Calculated properties

A (001) slab of ZrTi3Cu2 (P4mm, #99) (Ti-terminated, with Ti and Cu beneath and, on the other side, Cu-terminated, with Zr beneath) was studied in r²SCAN, where its mean surface excess energy per unit area equals 1.95 J/m2 and its mean tensile surface stress τ (in-plane average) equals 0.9 N/m.
The (001) surface of Mg5Rh4Au (P4/mmm) (ending in Mg over Rh and, on the other side, ending in Au over Mg) was studied in r²SCAN, where its mean surface excess energy per unit area equals 1.24 J/m2 and its mean tensile surface stress τ (in-plane average) equals 1.9 N/m.
Within r²SCAN, a (001) slab of SrRu2Zn2B (P4/mmm, #123) (Sr-terminated, with Zn beneath and, on the other side, Zn-terminated, with Ru2B beneath) is found to have a mean surface excess energy per unit area of 1.11 J/m2 and a mean tensile surface stress τ (in-plane average) of 0.8 N/m.
A (10-10) slab of CaCdSn (P-62m, #189) (Cd-terminated, with Sn beneath and, on the other side, CaCdSn-terminated, with Cd beneath) was studied in r²SCAN, where its mean surface excess energy per unit area equals 0.88 J/m2 and its mean tensile surface stress τ (in-plane average) equals 0.4 N/m.
Within r²SCAN, a (11-20) slab of Y3PdPt2In3 (P-62m, #189) (terminated by half a layer of In, with 2 In beneath and, on the other side, terminated by half a layer of In, with 2 Y beneath) is found to have a mean surface excess energy per unit area of 1.38 J/m2 and a mean tensile surface stress τ (in-plane average) of 1.2 N/m.
The (110) surface of CaTiF5 (C2/c) (ending in F over F and F and, on the other side, ending in F over F and Ca) was studied in r2SCAN+U, where its mean surface excess energy per unit area equals 0.74 J/m2, its energy of filled surface states above the top of the valence band equals 0.61 eV and its mean tensile surface stress τ (in-plane average) equals 0.2 N/m.
Within r²SCAN, the (110) surface of DyZn12 (I4/mmm) (ending in half a plane of Zn over 2 Zn and 2 Zn and, on the other side, ending in half a plane of Zn over DyZn2) is found to have a mean surface excess energy per unit area of 1.36 J/m2 and a mean tensile surface stress τ (in-plane average) of 0.4 N/m.
A (001) slab of Y2FeGa8 (P4/mmm, #123) (terminated by 2 Ga, with Fe beneath and, on the other side, YGa-terminated, with 2 Ga and YGa beneath) was studied in r²SCAN, where its mean surface excess energy per unit area equals 1.10 J/m2 and its mean tensile surface stress τ (in-plane average) equals 1.6 N/m.
A (010) slab of AlTiW2O8 (P-1, #2) (terminated by 2 O, with AlTiO2 beneath) was studied in r2SCAN+U, where its mean surface excess energy per unit area equals 1.28 J/m2, its energy of filled surface states above the top of the valence band equals 0.75 eV and its mean tensile surface stress τ (in-plane average) equals 1.0 N/m.
Within r²SCAN, the (110) surface of CuInSeS (Cc) (ending in Cu over S and, on the other side, ending in Se over In) is found to have a mean surface excess energy per unit area of 0.45 J/m2 and a mean tensile surface stress τ (in-plane average) of 0.0 N/m.
The (10-10) surface of SrPdAu4 (P-6m2) (ending in half a plane of Au over SrAu and, on the other side, ending in half a plane of Au over 2 Au) was studied in r²SCAN, where its mean surface excess energy per unit area equals 1.02 J/m2 and its mean tensile surface stress τ (in-plane average) equals 1.3 N/m.
Within r²SCAN, a (041) slab of BaTiSeS2 (C2221, #20) (terminated by S (out of BaSeS2), with BaSe (out of BaSeS2) and Ti beneath and, on the other side, terminated by 2 S (out of BaSeS2), with Ti, BaSeS (out of BaSeS2) and Ti beneath) is found to have a mean surface excess energy per unit area of 0.37 J/m2 and a mean tensile surface stress τ (in-plane average) of 0.6 N/m.
Within r²SCAN, the (100) surface of cubic Laves phase SrPd2 (Fd-3m) (ending in Sr over 2 Pd and, on the other side, ending in 2 Pd over Sr) is found to have a mean surface excess energy per unit area of 1.16 J/m2 and a mean tensile surface stress τ (in-plane average) of 1.5 N/m.
The (10-10) surface of MnNb3S6 (P6322) (ending in Nb2S4 over MnNb2S4 and, on the other side, ending in MnNb2S4 over MnNb2S4) was studied in r²SCAN, where its mean surface excess energy per unit area equals 1.41 J/m2 and its mean tensile surface stress τ (in-plane average) equals -0.1 N/m.
Within r²SCAN, a (010) slab of WCo3 (Pmmn, #59) (terminated by 2 Co, with WCo beneath and, on the other side, WCo-terminated, with 2 Co beneath) is found to have a mean surface excess energy per unit area of 2.95 J/m2 and a mean tensile surface stress τ (in-plane average) of 2.0 N/m.
Within r²SCAN, a (110) slab of Zr4Ir2N (Fd-3m, #227) (Zr3Ir2N-terminated, with Zr2Ir beneath and, on the other side, Zr2Ir-terminated, with ZrN beneath) is found to have a mean surface excess energy per unit area of 2.16 J/m2 and a mean tensile surface stress τ (in-plane average) of 1.4 N/m.
A (111) slab of Ta4CN3 (Pm-3m, #221) (terminated by 4 Ta, with CN3 beneath and, on the other side, CN3-terminated, with 4 Ta beneath) was studied in r²SCAN, where its mean surface excess energy per unit area equals 2.16 J/m2 and its mean tensile surface stress τ (in-plane average) equals 0.5 N/m.
Within r²SCAN, the (211) surface of Ba2In2O5 (Ima2) (ending in In2O3 over O and, on the other side, ending in BaO2 over Ba) is found to have a mean surface excess energy per unit area of 1.01 J/m2 and a mean tensile surface stress τ (in-plane average) of 1.1 N/m.
Within r²SCAN, a (011) slab of KTb2CuS4 (Cmcm, #63) (S-terminated, with K and Tb beneath and, on the other side, Cu-terminated, with S and S beneath) is found to have a mean surface excess energy per unit area of 0.64 J/m2, an energy of filled surface states above the top of the valence band of 0.28 eV and a mean tensile surface stress τ (in-plane average) of 0.2 N/m.
Within r²SCAN, a (100) slab of β1-Ni3Si (NiSi-terminated, with 2 Ni beneath and, on the other side, terminated by 2 Ni, with NiSi beneath) is found to have a mean surface excess energy per unit area of 2.70 J/m2 and a mean tensile surface stress τ (in-plane average) of 1.7 N/m.
Within r²SCAN, a (110) slab of Zr6Ru7Al16 (Fm-3m, #225) (terminated by half a layer of Al, with 2 Zr beneath and, on the other side, terminated by half a layer of Al, with Zr2Ru3Al8 beneath) is found to have a mean surface excess energy per unit area of 2.04 J/m2 and a mean tensile surface stress τ (in-plane average) of 2.1 N/m.
Within r2SCAN+U, a (001) slab of AgCoPO4 (P-1, #2) (O-terminated, with P beneath) is found to have a mean surface excess energy per unit area of 0.68 J/m2 and a mean tensile surface stress τ (in-plane average) of 1.1 N/m.
A (10-10) slab of V6Ga5 (P63/mmc, #194) (terminated by 2 Ga, with 2 V beneath and, on the other side, V-terminated, with Ga beneath) was studied in r²SCAN, where its mean surface excess energy per unit area equals 2.08 J/m2 and its mean tensile surface stress τ (in-plane average) equals 0.7 N/m.
A (001) slab of U2Mo3Si4 (P21/c, #14) (Mo-terminated, with U beneath and, on the other side, U-terminated, with 2 Si beneath) was studied in r²SCAN, where its mean surface excess energy per unit area equals 2.08 J/m2 and its mean tensile surface stress τ (in-plane average) equals 2.4 N/m.
Within r2SCAN+rVV10, a (110) slab of In2Te3 (Cc, #9) (terminated by half a layer of In, with Te beneath and, on the other side, terminated by half a layer of In, with Te, Te, In and In beneath) is found to have a mean surface excess energy per unit area of 0.41 J/m2 and a mean tensile surface stress τ (in-plane average) of 0.1 N/m.
The (001) surface of W(PO4)F (C2/c) (ending in O over O and W and, on the other side, ending in PF over O) was studied in r2SCAN+U, where its mean surface excess energy per unit area equals 1.18 J/m2, its energy of filled surface states above the top of the valence band equals 0.27 eV, its energy separation of unfilled surface states below the conduction-band bottom equals 0.11 eV and its mean tensile surface stress τ (in-plane average) equals 0.0 N/m.
Within r²SCAN, a (10-11) slab of AlTi4N3 (P63/mmc, #194) (AlTi-terminated, with N beneath and, on the other side, Ti-terminated, with TiN beneath) is found to have a mean surface excess energy per unit area of 2.82 J/m2 and a mean tensile surface stress τ (in-plane average) of 0.9 N/m.
Within r²SCAN, a (0001) slab of Zr5GaSn3 (P63/mcm, #193) (terminated by Zr (out of Zr2Ga), with Zr3Sn3 beneath and, on the other side, terminated by ZrGa (out of Zr2Ga), with Zr3Sn3 beneath) is found to have a mean surface excess energy per unit area of 1.70 J/m2 and a mean tensile surface stress τ (in-plane average) of 1.4 N/m.
A (001) slab of Ba4InP4 (P42/nmc, #137) (terminated by half a layer of In, with 2 Ba beneath) was studied in r2SCAN+rVV10, where its mean surface excess energy per unit area equals 0.66 J/m2 and its mean tensile surface stress τ (in-plane average) equals 0.6 N/m.
The (0001) surface of WCoP2 (P63/mmc) (ending in Co over P and, on the other side, ending in P over W) was studied in r²SCAN, where its mean surface excess energy per unit area equals 2.54 J/m2 and its mean tensile surface stress τ (in-plane average) equals 2.7 N/m.
Within r²SCAN, a (010) slab of orthorhombic perovskite SrPbO3 (O-terminated, with Pb beneath and, on the other side, SrO-terminated, with O beneath) is found to have a mean surface excess energy per unit area of 1.05 J/m2, an energy separation of unfilled surface states below the conduction-band bottom of 0.39 eV and a mean tensile surface stress τ (in-plane average) of 1.0 N/m.
Within r²SCAN, a (110) slab of Ba6Fe8S15 (I4/m, #87) (Ba2S-terminated, with S beneath and, on the other side, S-terminated, with Ba beneath) is found to have a mean surface excess energy per unit area of 0.56 J/m2 and a mean tensile surface stress τ (in-plane average) of 0.0 N/m.